{"compound": "cubic SnAu", "space_group": "Pm-3m", "system": "(110) face, 7.4 Å thin film", "method": "PBEsol+D3(BJ)", "vacuum work function [eV]": 4.46}
{"compound": "MgZrPdAg", "space_group": "F-43m", "system": "(110) surface, 9.3 Å film", "method": "LDA", "vacuum work function [eV]": 4.12}